First-principles data

At the r2SCAN+U+rVV10 level, I3 O1 W1 [P4_2/mnm] shows an electron mass (along c) of 0.31 m_e.
According to r2SCAN+rVV10, Cl6 Cs2 Li2 Sn1 [C2/m] has an electron mass (at 6° from the normal to the ab plane) of 0.62 m_e, an electron mass (along b) of 0.88 m_e and an electron mass (at 6° from a) of 1.5 m_e.
At the r2SCAN level, InThNS2 [P4/nmm] shows an electron mass (in the ab plane) of 0.78 m_e and an electron mass (along c) of 1.4 m_e.
According to r2SCAN+rVV10, Cr1 K1 P2 S2 Se5 [C2] has an electron mass (at 17° from the normal to the bc plane) of 1.4 m_e, an electron mass (along b) of 1.5 m_e and an electron mass (at 17° from c) of 8.9 m_e.
According to r2SCAN+rVV10, As1 I1 Mg2 [R-3m] has an electron mass (in the ab plane) of 0.29 m_e and an electron mass (along c) of 0.26 m_e.
At the r2SCAN+rVV10 level, TlCd3Cl7 [C2/m] shows an electron mass (along b) of 0.45 m_e, an electron mass (at 4° from the normal to the ab plane) of 0.68 m_e and an electron mass (at 4° from a) of 1.0 m_e.
At the r2SCAN+rVV10 level, C10H14 [P2_1/c] shows an electron mass (along c) of 1.0 m_e, an electron mass (along b) of 2.2 m_e and an electron mass (normal to the bc plane) of 23 m_e.
At the r2SCAN+rVV10 level, Ca6 Se5 [C2/m] shows an electron mass (at 13° from [10−1]) of 0.57 m_e, an electron mass (at 13° from [101]) of 0.59 m_e and an electron mass (along b) of 0.66 m_e.
According to r2SCAN, Li2BeGeO4 [I-4] has an electron mass (in the ab plane) of 0.57 m_e and an electron mass (along c) of 0.49 m_e.
According to r2SCAN, Br1 La6 N3 S4 [Pnma] has an electron mass (along a) of 1.4 m_e, an electron mass (along b) of 1.4 m_e and an electron mass (along c) of 5.7 m_e.
According to r2SCAN, Li2MnRhO6 [C2] has an electron mass (along b) of 5.5 m_e, an electron mass (at 12° from a) of 8.1 m_e and an electron mass (at 12° from the normal to the ab plane) of 20 m_e.
At the r2SCAN+rVV10 level, C18H20 [P2_1/c] shows an electron mass (at 3° from a) of 1.5 m_e, an electron mass (at 3° from the normal to the ab plane) of 7.3 m_e and an electron mass (along b) of 17 m_e.
At the r2SCAN+rVV10 level, C16H11ClN2O4 [P-1] shows an electron mass (at 2° from a) of 19 m_e.
At the r2SCAN+U level, Lu2MgFeO6 [P-1] shows an electron mass (along a) of 1.8 m_e and an electron mass (at 3° from c) of 22 m_e.
At the r2SCAN level, SnP4O12 [C2/c] shows an electron mass (along c) of 0.50 m_e, an electron mass (along b) of 0.68 m_e and an electron mass (normal to the bc plane) of 1.1 m_e.
At the r2SCAN+rVV10 level, Cl1 Sb1 Sr2 [I4_1/amd] shows an electron mass (in the ab plane) of 0.42 m_e and an electron mass (along c) of 0.36 m_e.
At the r2SCAN+U+rVV10 level, CsPb2TiCl8 [P-1] shows an electron mass (along a) of 1.5 m_e, an electron mass (at 12° from b) of 24 m_e and an electron mass (at 12° from the normal to the ab plane) of 44 m_e.
At the r2SCAN level, Ba1 O8 Te3 [C2/c] shows an electron mass (at 9° from the normal to the bc plane) of 0.43 m_e, an electron mass (at 9° from c) of 1.1 m_e and an electron mass (along b) of 1.4 m_e.
At the r2SCAN+rVV10 level, Br1 Cl2 O1 Ta1 [C2/m] shows an electron mass (along b) of 0.80 m_e, an electron mass (at 15° from [101]) of 4.6 m_e and an electron mass (at 5° from [10−1]) of 12 m_e.
At the r2SCAN level, Dy1 Ho1 Mg1 S4 [Imma] shows an electron mass (along a) of 0.46 m_e, an electron mass (along c) of 0.47 m_e and an electron mass (along b) of 0.47 m_e.
At the r2SCAN+rVV10 level, Cu1 I5 Li4 [R3m] shows an electron mass (in the ab plane) of 0.23 m_e and an electron mass (along c) of 2.5 m_e.
At the r2SCAN level, Lu2 O6 S1 [C2/c] shows an electron mass (along b) of 0.69 m_e, an electron mass (at 2° from c) of 0.93 m_e and an electron mass (at 2° from the normal to the bc plane) of 2.7 m_e.
At the r2SCAN+rVV10 level, C6H5AsN2S2 [P-1] shows an electron mass (at 2° from a) of 1.1 m_e, an electron mass (at 4° from c) of 5.3 m_e and an electron mass (at 2° from the normal to the ac plane) of 30 m_e.
At the r2SCAN level, Bi2O2(SeO4) [Ccce] shows an electron mass (along c) of 0.35 m_e, an electron mass (along a) of 0.36 m_e and an electron mass (along b) of 2.8 m_e.
According to r2SCAN, Am2 Ge1 Mo1 O8 [I-4] has an electron mass (in the ab plane) of 2.7 m_e and an electron mass (along c) of 2.0 m_e.
According to r2SCAN+rVV10, K2C4O2S2·2H2O [P21/c] has an electron mass (along c) of 0.26 m_e and an electron mass (along b) of 1.4 m_e.
According to r2SCAN, Cs1 F6 O1 Re1 [P2_1/c] has an electron mass (at 3° from c) of 36 m_e and an electron mass (along b) of 50 m_e.
According to r2SCAN+U, Fe2 O5 Ra2 [P4/mmm] has an electron mass (in the ab plane) of 0.94 m_e and an electron mass (along c) of 0.65 m_e.
According to r2SCAN, Cs1 O2 Sc1 [I-42d] has an electron mass (in the ab plane) of 0.42 m_e and an electron mass (along c) of 0.40 m_e.
At the r2SCAN+rVV10 level, Br5 Cs2 S1 Ta1 [I4mm] shows an electron mass (in the ab plane) of 1.1 m_e and an electron mass (along c) of 20 m_e.
At the r2SCAN level, Li2ZrF6 [C2/c] shows an electron mass (at 13° from the normal to the bc plane) of 7.6 m_e, an electron mass (along b) of 15 m_e and an electron mass (at 13° from c) of 16 m_e.
According to r2SCAN, Cr1 Cs1 P2 S7 [C2] has an electron mass (along b) of 2.0 m_e and an electron mass (at 11° from the normal to the bc plane) of 28 m_e.